Calculated properties

Compound; Space group; Case; Method; Remark; Result; lab value
hafnium(III) nitride; P6₃/mmc; (10-10) surface plane, 5.4 Å slab; DFT (PBEsol); doubtful; work function 3.87 eV; HfN (Fm-3m): work function 3.7 eV
corundum-type diindium trioxide; R-3c; (0001) surface plane, 4.9 Å slab; HSE06@PBE; -; ionization energy 6.77 eV; In2O3 (Ia-3): ionisation energy 8.15 eV
Cu₂AgPt; Pmm2; (1 1 0) surface plane, 8.8 Å slab; DFT (r2SCAN); doubtful; density of states within about 0.2 eV of the Fermi level 0.383 states/eV per atom; -
Al₂GaInSb₄; Amm2; Cd-for-Ga substitution (CdGa), 1 in every 4 substituted; DFT (r2SCAN); -; "lattice constant a 4.448 Å; lattice constant b 8.827 Å; lattice constant c 12.63 Å; mean distance from the doped site to its 4 nearest neighbours 2.816 Å; change in volume per atom 0.830 %"; -